- Ca₂SnTe₃ (space group Immm): hybrid DFT (HSE06) calculated lowest direct band-gap energy E_dir 1.625 eV